RPA+rSE@PBEsol//r²SCAN+rVV10 run on TMA on Si(110) terminated by one H per top-layer Si atom, undissociated, 0.80 molecules/nm² (remark: not checked against measurements; counts from the monomer, though the vapour can be largely dimers) finished: adsorption energy (negative if bound) = -0.44 eV
PBE0-D3(BJ)//ωB97X-D3(BJ) run on gaseous GeCl2I, name: dichloroiodogermyl radical (remark: not checked against measurements) finished: vertical ionization energy = 9.05 eV, adiabatic ionization energy = 8.17 eV, adiabatic electron affinity = 3.72 eV